r2SCAN+rVV10 predicts that one CH4 molecule in densified amorphous SiO2 (at one cell's lowest site, centred 2.84 Å from the nearest atom of the undisturbed glass, closest contact H to O 2.25 Å, at rest) (remark: the glass is a bond-switching model) has a harmonic wavenumber ν̃ of the 13th highest guest mode in a rigid glass matrix of 240 1/cm, a harmonic wavenumber ν̃ of the 14th highest guest mode in a rigid glass matrix of 180 1/cm and a harmonic wavenumber ν̃ of the 15th highest guest mode in a rigid glass matrix of 120 1/cm. r2SCAN meta-GGA gives an O atom (bonded to 1 In, 1 Ga and 2 Zn; 3.48 Å from the defect) at interstitial H (charge +1; as a hydroxyl; nearest metals Zn at 2.3 Å, In at 2.5 Å, Zn at 2.8 Å, In at 2.9 Å and Zn at 3.1 Å) in a-InGaZnO₄ (cooling rate 270 K/ps) (remark: such values missed their lab check; a learned potential made the glass) a ¹⁷O quadrupole coupling C_Q (eQV_zz/h) of -2.08 MHz and an asymmetry parameter η of the electric field gradient tensor of 0.69. HSE06 on r2SCAN geometries predicts that a Ga atom (bonded to 5 O at 1.88 to 2.02 Å) in Ga₂O₃ (amorphous) (undefected host, quenched structure no. 4) (remark: such values missed their lab check; a learned potential made the glass) has a ⁷¹Ga quadrupolar coupling constant C_Q of -11.5 MHz. rev-vdW-DF2 predicts that CH₃CH(CH₃)CH(CH₃)CH₃* → CH₃CH(CH₃)C(CH₃)CH₃* + H* on Ru(101̄5) has a TS C···H distance (bond cleavage) of 1.46 Å, a transition-state imaginary-mode wavenumber with immobile slab atoms, sign dropped of 736 1/cm, a net atomic Bader charges summed over the adsorbate in the transition state of -0.03 e and a zero-point vibrational energy correction to the forward reaction barrier of -0.19 eV. DFT (PBEsol) predicts that wurtzite ZnO containing 16.7 at.% magnesium relative to total cations ((0001) thin film, in-plane biaxial strain +1%, one Zn₄₀Mg₈O₄₈ quasirandom supercell, homogeneous ferroelectric switching along the path through the planar h-BN-like configuration) (remark: the same calculation in r2SCAN+rVV10 missed its lab check; real films switch at far lower fields) has an intrinsic Ec from the steepest slope of the path (forward) of 20.7 MV/cm and a theoretical intrinsic coercivity from the steepest slope of the polarization-reversal path, backward of 20.7 MV/cm. PBEsol on r2SCAN+rVV10 geometries gives an O vacancy at the 180° domain wall on (010) in polar orthorhombic (Pca2₁) HfO₂ (locally Pbca boundary, tetragonal motif reversed, polar layers not offset, defect with charge +1 at (0.25, 0.25, 0.25) in the paraelectric parent cell, O site in 4-fold coordination, 53 Å² of boundary per defect, boundary motion via O ions crossing the metal-atom plane) (remark: not checked against measurements; uncorrected for its images' field, which can attract the wall) an easier-direction activation barrier for a domain-wall step across the defect of 0.982 eV, a domain-wall step barrier through the defect, harder direction of 1.012 eV, an overall activation energy for the domain wall to cross the defect, easier direction of 1.031 eV and an overall migration barrier of the domain wall past the defect in the harder direction of 1.032 eV. rev-vdW-DF2 predicts that the band of the scissor of SiH2 bonded to two Si (mixed with the scissor of SiH2 bonded to Si; one mode per cell) at the reacting site after the step Si2H6(g) → Si2H5* + H* (at the two atoms of one dimer (bare Si and bare Si)) on clean Si(001)-2×1 (2.4 nm² cell) (remark: not checked against measurements; the product may have lower forms) has an IR intensity per cell with the field normal to the surface of 41 km/mol. r2SCAN meta-GGA predicts that Cu self-diffusion along the coincidence interface of Cu(111) with Al-terminated wurtzite AlN(0001) (near-coincidence 13:9 cell, rotated through 13.9°, AlN layer under -2.2% and -2.2% in-plane strain) (remark: this method missed its lab check; an idealized interface) has an energy required to form a Cu vacancy of 1.07 eV and a Cu self-interstitial atom formation energy of 2.26 eV.